According to HSE06 hybrid DFT, K2ZnSi4O10 (space group P212121) has a calculated VBM–CBM gap of 6.20 eV.

According to HSE06 hybrid DFT, ZnFe2F6 (space group No. 136) has a calculated VBM–CBM gap of 3.24 eV.

At the HSE06 hybrid DFT level, Li5PaO5 (space group C2/m) shows a calculated VBM–CBM gap of 4.99 eV.

According to HSE06 hybrid DFT, CsThTe2Br (space group P21/m) has a calculated VBM–CBM gap of 2.18 eV.

According to HSE06 hybrid DFT, TlAuUSe3 (space group No. 63) has a calculated VBM–CBM gap of 1.49 eV.

At the HSE06 hybrid DFT level, Rb2CdZnP2 (space group P-6m2) shows a calculated VBM–CBM gap of 0.91 eV.

At the r2SCAN meta-GGA level, La6CuAg5 (space group Cmmm) shows a calculated VBM–CBM gap of 0.00 eV.

According to HSE06 hybrid DFT, TiTcPtAl (space group F-43m) has a calculated VBM–CBM gap of 0.72 eV.